PBEsol predicts that the solute Au on the (111) surface of Ni (space group Fm-3m) (unreconstructed, with the A step (close-packed, with a square microfacet), on the vicinal (557) surface with terraces 12.0 Å wide, one Au per 7.3 Å of step, with Au in place of a top-layer Ni atom at the step's foot) (remark: converged only to about 0.04 eV) has a change in the work function from the clean surface's of 0.02 eV.
r²SCAN+rVV10 predicts that the reaction NH3(g) → NH2* + H* (dissociative adsorption; NH2 goes to the Ga atom and H to the N atom) at two bonded surface atoms (bare Ga and bare N) on clean GaN(10-10) with its in-plane lattice constants changed by −3.0% (1.24 nm² cell) (remark: this method missed its lab check on barriers) has an activation barrier (from the adsorbed state) of 0.93 eV, a transition-state energy (relative to the separated reactants) of -0.83 eV and a reverse barrier of 1.70 eV.
PBEsol predicts that polar orthorhombic (Pca21) ZrO2 with La on 12.5% of the cation sites and compensating vacancies on 3.12% of the O sites, with the dopants clustered on neighbouring sites (stress-free, Zr28La4O62 cell, single domain, axis 1 the long one and 3 along the polarization as counted from fluorite) (remark: not checked against measurements; the polar phase is strongly distorted) has an elastic constant C11 of 285 GPa, an elastic constant C22 of 355 GPa, an elastic constant C33 of 356 GPa, an elastic constant C23 of 131 GPa, an elastic constant C13 of 99 GPa and an elastic constant C12 of 120 GPa.
r²SCAN+rVV10 predicts that pseudomorphic Ir on Ru(0001) (2 monolayers) has a work function of 5.58 eV, a shortest distance from the first layer to substrate Ru of 2.66 Å, a Bader charge per atom of the first layer of -0.04 e, a magnitude of the top layer's Hirshfeld spin moment per atom of 0.00 μB and a top layer's d-band centre relative to the Fermi level of -2.29 eV.
RPBE on rescaled r²SCAN geometries gives a free-standing (110) slab, 0.68 nm thick, of tungsten disilicide (space group I4/mmm) (3 atomic layers, with 5.6 Cl atoms/nm² adsorbed in an ordered layer on the top face) a largest atomic magnetic moment of 0.25 μB, a lowest atomic magnetic moment (negative if opposed to the largest) of 0.00 μB and a net sum of the atomic magnetic moments (per 10-atom cell) of 0.44 μB.
r2SCAN gives silicon nitride (space group P63/m) (β-Si3N4-type structure, in tension along [2-1-10], other stresses relaxed) a true tensile stress (at 23.8% tensile strain) of 19.7 GPa and a true tensile stress (at 25% tensile strain) of 14.0 GPa.
PBE0-D3(BJ)//ωB97X-D3(BJ) gives gas-phase CO⁺ formation via e⁻ + W(C2H4)(CO)4 → W(C2H4)(CO)3 + CO⁺ + 2e⁻ (remark: not checked against measurements) a thermochemical threshold energy at 0 K of 16.03 eV.
r²SCAN+rVV10 gives the head-to-tail 90° domain wall on (101) in polar orthorhombic (Pca21) HfO2 (a twin that exchanges a and c, by the operation (c,-b,a)) a mean bond length of Hf (inside a domain) of 2.143 Å, a mean bond length of Hf (at the wall) of 2.149 Å and a mean bond length of Hf (at the moving wall's transition state) of 2.150 Å.
B3LYP-D4/C-PCM gives the fifth transition state in the aqueous cleavage of the Si-N bond of Si(NH2)2(OH)-NHSiH3 (a cluster model of silicon nitride) by water (3 further explicit waters, in pure water, associative path; at this point: Si-N breaks) a Si-N distance (bond to the leaving group) of 2.368 Å and a magnitude of the imaginary frequency of 123 cm-1.
HSE06 gives K on Al's site in wurtzite AlN (space group P63mc) (in its lowest form at each charge) (remark: the spin is unsure; not checked against measurements) a transition level above the valence band top at a hydrostatic volume change of -1.5% (0/-1) of 1.685 eV, a transition level above the valence band top at a hydrostatic volume change of +1.5% (0/-1) of 1.670 eV, a transition level above the valence band top at -2% biaxial strain in the (001) plane (0/-1) of 1.901 eV, a transition level above the valence band top at +2% biaxial strain in the (001) plane (0/-1) of 1.436 eV, a transition level above the valence band top at -1% strain under uniaxial stress along [100] in the most favourable orientation (0/-1) of 1.719 eV and a transition level above the valence band top at +1% strain under uniaxial stress along [100] in the most favourable orientation (0/-1) of 1.637 eV.
RPBE//r²SCAN+rVV10 predicts that the reaction AlCl3(g) → AlCl2* + Cl* (dissociative adsorption; AlCl2 goes to the Si atom and Cl to the C atom) at an atom of a step's edge and a top atom bonded to it (bare Si and bare C) on 4H-SiC(000-1) with bilayer-height steps and H termination away from the reaction site (2.62 nm² cell) (remark: r2SCAN+rVV10 missed its lab check on barriers) has an activation barrier (from the adsorbed state) of 2.68 eV, a transition-state energy (relative to the separated reactants) of 0.52 eV and a reverse barrier of 0.60 eV.
binary-encounter-Bethe (BEB) theory on Hartree-Fock orbitals with an ωB97M-V threshold gives gaseous Hf(NH2)(NMe2)3 (name: amidotris(dimethylamido)hafnium) (remark: not checked against measurements; Hartree-Fock's electronic state may differ from DFT's) a total electron-impact ionization cross section at 50 eV of 28.2 Å², a total electron-impact ionization cross section at 70 eV of 30.1 Å², a total electron-impact ionization cross section at 100 eV of 29.5 Å², a total electron-impact ionization cross section at 200 eV of 23.6 Å², a total electron-impact ionization cross section at 500 eV of 13.9 Å² and a total electron-impact ionization cross section at 1000 eV of 8.43 Å².
RPBE on r²SCAN geometries predicts that glide by [001] on the (110) slip plane of iron monoaluminide (space group Pm-3m) (remark: not checked against measurements; the true top may lie between two points) has a unstable stacking fault energy (also relaxed sideways) of 743 mJ/m².
PBEsol gives the band of the O-H stretch of weakly hydrogen-bonded OH bonded to Si (3 modes per cell) at the reacting site before the step O-H* + Si(nPr)(OMe)3 → O-Si(nPr)(OMe)2* + MeOH on α-cristobalite SiO2(101) with a single-silanol density of 4.9 nm⁻² (1.6 nm² cell) a mean length of the stretching bonds of 0.985 Å.
PBE0-D3(BJ)//ωB97X-D3(BJ) predicts that the gas-phase ion-pair formation e⁻ + SiMe2(OH)2 → SiMe2(OH)⁺ + OH⁻ + e⁻ (remark: not checked against measurements) has a thermochemical threshold energy at 0 K of 10.13 eV.
LAK on r²SCAN geometries gives an In atom (bonded to 6 O; 3.59 Å from the defect) at an O vacancy holding two H (charge 0; as two H on metals; the missing O was bonded to 1 In and 2 Ga; nearest metals Ga at 1.8 Å, In at 2.2 Å, Ga at 2.5 Å, Ga at 2.9 Å and Ga at 3.5 Å) in non-crystalline In-Ga oxide of metal composition In:Ga = 3:1 (remark: such values missed their lab check, which had only other elements; a learned potential made the glass) a quadrupole coupling C_Q of ¹¹⁵In of 221 MHz.